First-principles data

compound  space group  system  theory  remark  result
tetragonal MgY4Rh5  P4/mmm  neutral Y vacancy (14-fold site), cell size N_atoms = 40  DFT-PBEsol  -  DOS within ~0.4 eV of E_F 0.455 states/eV per atom
orthorhombic Ta11Ru(001)  Immm  20.6 Å thick film  HISS  -  DOS within ~0.2 eV of E_F 0.798 states/eV per atom
Fe2P2O7  C2/m  -  DFT-PBEsol  -  magnetic moment per atom 0.73 μB/atom
Ni7As2Te  I4/mmm  (100) surface, 7.6 Å film  BEEF-vdW  doubtful: it includes the strain energy of another functional's geometry  surface energy γ 0.75 J/m2
orthorhombic Cu2SnS3  Cmc21  -  AM05  doubtful: the gap is so narrow that the bands may be crossed or inverted  calculated energy band gap 0.03 eV
orthorhombic Cu3AgIn3Sn  Pmm2  -  DFT (r2SCAN)  -  cell volume per atom 18.6 Å3/atom
orthorhombic AuGaSe2  Pna21  -  SevenNet-0+D3(BJ) (machine-learned potential)  -  frequency of the lowest Γ-point optical mode (negative values denote imaginary frequencies) -25.67 cm^-1
monoclinic BaMgSiS4  P21/m  neutral interstitial S, pure-element reservoirs, 28-atom supercell  hybrid DFT (HSE06)  -  ΔE_f 0.40 eV